Simulation summary

When an ordered alloy formed by replacing 1 out of every 2 Ga atoms with Al in GaN (space group P6₃mc) (wurtzite structure, neutral GaAlN2 cell of symmetry P3m1, Al fills whole (0001) planes, in shear on (10-10) along [-12-10], other stresses relaxed) is calculated with DFT-PBEsol (remark: not checked against measurements; earlier instabilities weren't tested), the ideal shear strength τ_max (first peak of true stress vs. strain) is 18.3 GPa, the engineering shear strain γ at the ideal shear strength is 24.5 % and the solute-induced relative change in the ideal shear strength (ISS) of the host is -4.6 %. When adsorbed CH₃Cl on Cu(111) is calculated with rev-vdW-DF2, the ΔZPVE on adsorption is 0.02 eV, the Bader charge on the adsorbate (net) is 0.01 e, the Δφ on adsorption at 0.9 nm² per adsorbate is -0.72 eV and the top harmonic vibrational frequency of the adsorbed species is 3084 1/cm.